Simulation summary

compound; space group; case; method; remark; result
Na2HfWO6; R-3, rhombohedral; -; MACE-MPA-0 (machine-learned potential); -; "shear modulus (VRH average) 33.11 GPa; VRH Young's modulus 91.24 GPa; elastic constant C11 226.8 GPa; elastic constant C12 71.14 GPa; elastic constant C13 76.72 GPa; elastic constant C33 217.1 GPa"
Ga5As4Sb; R3m; -; DFT-HSE06; -; calculated bandgap energy 0.41 eV
KFeI4; P-4; -; DFT-HSE06; -; maximum local spin moment 3.806 μB
K2Na2SeTe; P4mm, tetragonal; -; DFT-PBEsol; doubtful; direction-averaged hole mass mh (harmonic mean) 0.721 m_e
CsRbSn2O3; R-3m, rhombohedral; at a pressure of 3 GPa; DFT-HSE06; -; calculated bandgap energy 1.48 eV
W2MoAl; P42/mmc, tetragonal; -; EAM (force field); -; "shear modulus (VRH average) 115.9 GPa; VRH Young's modulus 304.4 GPa; elastic constant C11 488.9 GPa; elastic constant C12 171.6 GPa; elastic constant C13 166.6 GPa; elastic constant C33 453.6 GPa"
K3LuNb2O8; P-3m1, trigonal; -; DFT-PBEsol; -; volume per atom 17.0 Å³/atom
Cd3Au2Zn; P4/mmm, tetragonal; -; DFT-PBEsol; -; "density of states within about 0.2 eV of the Fermi energy 0.279 states/eV per atom; elastic constant C11 90.31 GPa; elastic constant C12 98.44 GPa; elastic constant C13 93.17 GPa; elastic constant C33 150.1 GPa; elastic constant C44 37.62 GPa"
Pb2Se3S; Fmm2, orthorhombic; -; PET-MAD-S 1.6 (machine-learned potential); -; formation enthalpy -0.40 eV per atom
tetragonal YNbO4; -; under uniaxial strain of -1.5% in the [001] direction; MACE-MPA-0 (machine-learned potential); -; "E(ε) − E(0) 1.510 meV/atom; axial stress under uniaxial loading (tensile positive) -2.515 GPa"
LaLuIr4B4N2; Cmmm, orthorhombic; -; PET-MAD-S 1.6 (machine-learned potential); -; θD from the mean sound velocity 385.2 K
InScO3; R3c, rhombohedral; -; DFT-HSE06; -; calculated minimum direct band gap 4.453 eV